Simulation summary

Formula  Space group  System  Functional  Remark  Result
Mg<sub>3</sub>RbCsSiAs<sub>4</sub>  P2, monoclinic  -  DD-RSH-CAM  -  calculated band gap 2.06 eV
WSi2C3  Imm2  +1.5% uniaxial strain along [001], other dimensions held  PET-OMat-S (machine-learned potential)  without LO-TO splitting  highest zone-center phonon 720 cm-1
MnP-type PdSi  Pnma, orthorhombic  -  PET-OMat-S (machine-learned potential)  -  lowest optical phonon at the zone centre (negative if imaginary) 81.82 cm⁻¹
Nb<sub>6</sub>CN<sub>5</sub>  P-6m2, hexagonal  -  DFT-PBEsol  without LO-TO splitting  highest zone-center phonon 687 cm-1